YScB4 (yttrium scandium boride) in Pmmm by linear response in PBEsol => dimensionless e-ph coupling constant 0.35
SrAl2Si2 in P-3m1 by linear response in PBEsol => dimensionless e-ph coupling constant 0.21
intermetallic TiW2 in I4/mmm by linear response in PBEsol => dimensionless e-ph coupling constant 0.55
PtSeTe in P3m1 by linear response in PBEsol => dimensionless e-ph coupling constant 0.30
Ag4AlO2 (silver aluminum oxide) in R-3m by linear response in PBEsol => dimensionless e-ph coupling constant 0.11
intermetallic NaAgIn4Sn in P4/mmm by linear response in PBEsol => dimensionless e-ph coupling constant 0.83
ZrGe2 (zirconium germanide) in Cmcm by linear response in r²SCAN => dimensionless e-ph coupling constant 0.30
intermetallic Ba2Tl3Ga in Cm by linear response in PBEsol => dimensionless e-ph coupling constant 0.27
intermetallic Mg2Pt in I4/mcm by linear response in PBEsol => dimensionless e-ph coupling constant 0.19
GeHSc in Cmcm by linear response in PBEsol => dimensionless e-ph coupling constant 0.38
Ca2GaAlSi2 (calcium gallium aluminum silicide) in P-6m2 by linear response in PBEsol => dimensionless e-ph coupling constant 0.60
Li4GaGe3 (lithium gallium germanide) in P4/mmm by linear response in PBEsol => dimensionless e-ph coupling constant 0.62
intermetallic LaCd2 in P6/mmm by linear response in PBEsol => dimensionless e-ph coupling constant 0.72
intermetallic KPb2 in Fd-3m by linear response in PBEsol => dimensionless e-ph coupling constant 0.74
intermetallic Tc2Be in I4/mcm by linear response in PBEsol => dimensionless e-ph coupling constant 0.49
PdPt4PbGe (palladium platinum lead germanide) in P4/mmm by linear response in PBEsol => dimensionless e-ph coupling constant 0.11
SrPdSi3 (strontium palladium silicide) in I4mm by linear response in r²SCAN => dimensionless e-ph coupling constant 0.57
ErNb3C4 (erbium niobium carbide) in R-3m by linear response in r²SCAN => dimensionless e-ph coupling constant 0.97
intermetallic Zr6RuBi2 in P-62m by linear response in PBEsol => dimensionless e-ph coupling constant 0.85
B2 PdBe in Pm-3m by linear response in PBEsol => dimensionless e-ph coupling constant 0.47
ScPd3H in Pm-3m by linear response in PBEsol => dimensionless e-ph coupling constant 0.06
BaRh2H7 (barium rhodium hydride) in Cmmm by linear response in r²SCAN => dimensionless e-ph coupling constant 0.41
AcIr3Al2 in P6/mmm by linear response in PBEsol => dimensionless e-ph coupling constant 0.88